Simulation summary

Au2InGaSe2Te2 in C2 was studied in PBEsol, where its mean atomic volume equals 28 Å³/atom.

Ir5Cu in #123 was studied in r2SCAN, where its room-temperature resistivity equals 9 μΩ-cm.

Within PBEsol, TiAg2Al3 in #6 is found to have a lowest zone-centre optic mode frequency (negative when imaginary) of 71.01 1/cm, an electron-phonon mass enhancement parameter λ of 0.257 and a mean free path of electrons at 300 K of 10.35 nm.

Within mBEEF, Cd2Mg2ZnSe5 in R3m is found to have a mh* (harmonic average over directions) of 0.470 m₀.

Within HSE06, ordered LiSr0.5Ca0.5Sb in #164 is found to have a mean atomic volume of 26 Å³/atom.

ordered SrZnGe0.5Sn0.5 in #187 was studied in r2SCAN, where its D(E) averaged from about 0.2 eV below to about 0.2 eV above EF equals 0.215 states/eV per atom.

ordered In0.75Al0.25Sb in #160 was studied in PET-OMAD-S (machine-learned potential), where its lattice thermal conductivity (κxx + κyy + κzz)/3 at 300 K equals 9.008 W m-1 K-1, its basal-plane (⊥ c) lattice thermal conductivity at T = 300 K equals 10.00 W m-1 K-1 and its average κL at 300 K (isotopically pure) equals 9.061 W m-1 K-1.

α-tin (+1% biaxial strain in the (111) plane) was studied in GFN1-xTB (tight binding), where its energy relative to the unstrained structure equals 2.285 meV/atom and its mean biaxial stress (tension positive) equals 0.956 GPa.

Within r2SCAN, Ti7GaN2 in #225 is found to have an a-axis lattice constant of 8.255 Å, a mass density of 5.111 g/cm³ and an average nearest-neighbor distance of 2.235 Å.

Within PBEsol, MnPd2Cu in #225 is found to have a computed band-gap energy of 0.0 eV.

Within PET-OMat-S (machine-learned potential), ScAl4Sb5 in I-4 is found to have an E_form of -0.2 eV atom⁻¹.

Within r2SCAN, CoRu3Ni4 in P4/mmm (remark: doubtful: the cell isn't fully relaxed) is found to have a mean atomic volume of 12 Å³/atom.

In3Ga2P3Sb2 in R3m was studied in r2SCAN, where its lowest zone-centre optic mode frequency (negative when imaginary) equals 27.11 1/cm.

Within vdW-DF3-opt2, BaCu2Al in #166 is found to have a D(E) averaged from about 0.2 eV below to about 0.2 eV above EF of 0.548 states/eV per atom and an average band velocity magnitude at EF of 5.478 10⁵ m/s.

Within LDA, LiCaSb in #129 is found to have a mh* (harmonic average over directions) of 0.266 m₀.

Within HSE06, GaBP2 in #115 (at 8 GPa) is found to have a computed band-gap energy of 0.9 eV.

Within r2SCAN+D4, ordered Mg0.25Cd0.75S0.5Te0.5 in #38 is found to have a mh* (harmonic average over directions) of 0.330 m₀.

Within PBEsol, InGaAl2N4 in Amm2 (-1.5% biaxial strain in the (001) plane) is found to have an energy relative to the unstrained structure of 4.110 meV/atom and a mean biaxial stress (tension positive) of -3.577 GPa.

BaSr2Sc4O9 in R-3m was studied in PBEsol, where its mh* (harmonic average over directions) equals 1.256 m₀, its GH equals 57.47 GPa, its E_VRH equals 150.0 GPa, its elastic tensor component C11 equals 232.9 GPa, its elastic tensor component C12 equals 81.33 GPa and its elastic tensor component C13 equals 59.07 GPa.

ordered In0.75Al0.25As0.75P0.25 in #160 was studied in r2SCAN (remark: without LO-TO splitting), where its highest-frequency Γ mode without LO–TO splitting equals 423 1/cm.

ordered Al0.25Ga0.75Sb0.25As0.75 in #6 was studied in rMS-RPBEl (remark: doubtful: the gap is so narrow that the bands may be inverted), where its conduction-band effective mass equals 0.05 m₀.

Within PET-OMAD-S (machine-learned potential), Sr2PdPtGe6 in Amm2 is found to have an E_form of -0.6 eV atom⁻¹.

Within AM05, HfWTi2C4 in #160 (remark: doubtful: it includes the strain energy of another functional's geometry) is found to have an E_form of -0.7 eV atom⁻¹.

Pt3Au6ZnHg2 in #35 (+2% biaxial strain in the (100) plane, other dimensions held) was studied in PET-OMat-S (machine-learned potential) (remark: without LO-TO splitting), where its highest-frequency Γ mode without LO–TO splitting equals 161 1/cm.